Calculated properties

DFT-PBEsol run on Pb adatom on Ti(0001) (remark: the program warned about an electronic state) finished: shortest distance to an Ti atom at the transition state of the lowest-barrier hop = 2.79 angstrom, zTS − z_top(clean) for the lowest-barrier hop = 2.31 angstrom, abs(μ_spin) on the adatom (Hirshfeld, easiest-hop saddle) = 0.01 Bohr magnetons